r2SCAN+rVV10 gives dicarbonyl(cyclopentadienyl)cobalt adsorbed on methyl-terminated amorphous SiO2 with residual OH (2.8 Si-CH3 and 1.4 OH per nm²), a model of SiOCH (1.45 nm² cell) (remark: not checked against measurements; one patch of a glass that a learned potential made; the slab may have a lower form) a molecular ΔE_ads (negative for binding) of -0.75 eV.